Calculated properties

Calculations on a substrate-free Hf₀.₅Zr₀.₅O₂ film 6 cation layers thick, cut parallel to the (010) plane of the monoclinic P21/c crystal (Hf and Zr in alternate planes, with 1 × (3 O replaced by 2 N) on each face per 27 Å² cell) with r2SCAN+rVV10 (remark: not checked against measurements) yield an interlayer spacing between cation layers 1 and 2 (numbered from the surface with the higher vacuum level) of 2.158 Å.